Na₃In(100) (space group I4/mmm), slab thickness = 9.7 Å
functional: PBEsol
work function: 2.80 eV

YSc₂In₂N₅ (space group R3m), Zr substituting for Y, 1 of 4 replaced
functional: PET-MAD-S 1.6 (machine-learned potential)
ΔE_sub: -0.49 eV

rock salt InP
functional: PBEsol
lattice parameter a: 5.448 Å

ZrSnSe4 (space group P2/m), Nb substituting for Sn, 1 in 4
functional: PBE+D3(BJ)
ΔE_sub: -1.47 eV

WMoN2 (space group Pmm2)
functional: LDA
lattice parameter a: 2.835 Å
unit-cell edge length b: 2.837 Å
unit-cell edge length c: 4.919 Å

Fe₃NiB₂(110) (space group Fmm2), slab thickness = 7.2 Å
functional: PET-OMat-S (machine-learned potential)
specific surface energy: 2.49 J/m^2

Al3GaO6 (space group R3), Sn substituting for Al (site 2 of 3), 1 in 12
functional: RPBE+D3
total spin moment per cell: 0.926 μ_B
maximum local spin moment: 0.254 μ_B

delta-TiN(001), slab thickness = 8.4 Å
functional: vdW-DF
work function: 2.68 eV
expt.: TiN (Fm-3m): work function 4.5 eV

Al₂TaNbO₈ (space group Cm)
functional: r²SCAN+rVV10
remark: doubtful: it includes the strain energy of another functional's geometry
formation enthalpy: -2.93 eV/atom

ZrRuP (space group P31m), neutral antisite Ru on the P sublattice (next to 6 Ru and 3 Zr), 27-atom host supercell, chemical potentials taken from the elemental phases
functional: PBE
remark: doubtful: it includes the strain energy of another functional's geometry
E_f: 2.29 eV

Ta₂AsP (space group Amm2)
functional: PBEsol
density: 11.99 g/cm^3
avg. NN distance r_NN: 2.534 Å
lattice parameter a: 6.841 Å
unit-cell edge length b: 9.914 Å
unit-cell edge length c: 5.733 Å
average distance from As to its 6 nearest neighbors: 2.598 Å

YScInN₃ (space group Pmmm)
functional: HSE06
remark: doubtful: it includes the strain energy of another functional's geometry
Sc₂InN₃–Y₂InN₃ mixing energy (Pmmm endmembers as reference): 20.51 meV/atom

Au2In4Ag3Sn (space group Amm2)
functional: PBE
remark: doubtful: it includes the strain energy of another functional's geometry
AuIn₂Sn₂–AuIn₂Ag₂ mixing energy (Fmm2 endmembers as reference): 16.26 meV/atom

Ti2SSe3 (space group P3m1), I substituting for Se (site 2 of 3), 1 in 12
functional: LDA
ΔE_sub: -0.06 eV

BeGeAs2 (space group R3m)
functional: PBE+D3
DOS near E_F (about ±0.4 eV): 0.065 states/eV per atom

InGa₂AlP₄(010) (space group Cm), slab thickness = 9.8 Å
functional: PBEsol
theoretical E_g^dir: 1.683 eV